DFT results

When a metal with a share of the trapped electrons at an O vacancy holding one H (charge -1; with two electrons trapped on metals) in a-InGaZnO4 model prepared by cooling at 3 K/ps is calculated with HSE06 ΔSCF on r2SCAN geometries (remark: not checked against measurements; a learned potential made the glass; without the cell's charged background, about 0.2 eV higher per unit of positive charge; some sites may ionize in a larger cell; some sites include a lasting rearrangement of the glass; most sites are probably less stable than at charge +1), the ΔEB(In 3d) relative to the In average in the defect-free film (mean of the 6 sites coordinated to 3 O) is -0.30 eV, the ΔEB(In 3d) relative to the In average in the defect-free film (mean of the 6 sites coordinated to 4 O) is -0.48 eV and the ΔEB(In 3d) relative to the In average in the defect-free film (mean of the 6 sites coordinated to 5 O) is -0.45 eV.